Computed values

Task: estimate the PET-OMat-S (machine-learned potential) result for Hg5SeTe4 (space group R3m).
Answer: average volume per atom 35.8 Å^3/atom

Q: What does r2SCAN+D3(BJ) give for ZnPI (space group Cmcm)?
A: The average volume per atom is 26.8 Å^3/atom.